{"compound": "ordered Zr0.5Ti0.5SiO4", "space_group": "P1", "method": "HSEsol", "remark": "doubtful: it includes the strain energy of another functional's geometry", "E_mix (ref. TiSiO4 and ZrSiO4, both C2) [meV atom⁻¹]": 4.852}